DFT results

We ran r2SCAN meta-GGA on Nb3Mn2Fe (P4/mmm) and found that its average net Bader charge per Nb atom is 0.73 e, its average net Bader charge per Mn atom is -0.72 e and its average net Bader charge per Fe atom is -0.76 e. We ran r²SCAN+rVV10 on Ta<sub>2</sub>Te (P4/nmm) and found that its average net Bader charge per Ta atom is 0.35 e and its average net Bader charge per Te atom is -0.71 e.